Calculated properties

a near-interface V_O–H defect in the a-SiO2/β-Ga2O3(-201) stack (1.0 Å into β-Ga2O3 from interface 1) was studied in HISS (remark: one site in one model; a metastable level in HSE06; the passivant doesn't stay bonded at the defect; an unsure charge correction; its depth differs with its charge; the same calculation in HSE06 missed its lab check), where its (+3/+2) charge transition level above the VBM of β-Ga2O3 equals 5.33 eV.
Within HSE, an O vacancy with 2 N in place of 2 O beside it near the interface of amorphous Al2O3 on β-Ga2O3(-201) (1.1 Å into β-Ga2O3 from interface 1) (remark: one site in one model; a metastable level; involves a charge at which two N have bonded as N2 or its anion; the defect moves or rebonds away from this site; includes a wider rearrangement of the stack; this method missed its lab check) is found to have a (+6/+5) charge transition level above the VBM of β-Ga2O3 of 2.00 eV, a (+5/+4) charge transition level above the VBM of β-Ga2O3 of 1.61 eV and a (+4/+3) charge transition level above the VBM of β-Ga2O3 of 1.94 eV.